InGa4Al3Sb8 in Cm, Se substituting for Sb (site 2 of 8), 1 in 24
functional: hybrid DFT (HSE06)
calculated maximum gap around the Fermi energy: 0.675 eV
calculated E_gap (HOMO-LUMO): 0.000 eV